DFT results

Sr2SnO2S2 (space group C2/m), (010) surface, 5.7 Å film
functional: r²SCAN+D3(BJ)
ionization energy: 3.90 eV